Computed values

MgAl2As2 in R-3m was studied in DFT (r2SCAN), where its density ρ equals 3.54 g/cm³, its energy above the lowest-energy combination of other phases equals 124 meV/atom and its cohesive energy E_c equals 3.40 eV/atom.
SrBiO2(NO3) in Cmcm was studied in hybrid DFT (HSE06), where its calculated smallest direct gap equals 3.65 eV and its bandgap calculated with spin–orbit coupling (SOC) equals 3.47 eV.
Y3Ni2Ga9 intermetallic in Immm, no. 71 was studied in DFT (r2SCAN), where its magnetic moment equals 0.00 μB/atom.
scandium selenide (Sc5Se7) in C2/m, no. 12 was studied in DFT (r2SCAN), where its magnetic moment equals 0.00 μB/atom.
Within DFT (r2SCAN), zinc-blende ZnO is found to have a shallow-donor binding energy in the hydrogenic effective-mass approximation of 32.3 meV, an orbit radius of a donor electron in the hydrogenic model of 23.8 Å and a static relative permittivity ε_r screening a point charge of 9.3.
B16TeSe15 in Cm was studied in r2SCAN+D4, where its heat of formation equals -0.20 eV/atom.
Within r2SCAN+rVV10, Va_Cu[0] in CdCuAgSiTeSe3 in P1, no. 1 (Cu-rich) is found to have an energy of formation of 0.11 eV.
Ba2Ca3Mg2 intermetallic in I4/mmm, no. 139 was studied in r2SCAN+rVV10 (remark: the magnetic order is undecided), where its max. atomic moment equals 0.05 μ_B, its magnetic polarization J equals 0.02 T and its absolute value of the spin polarization at E_F equals 10 %.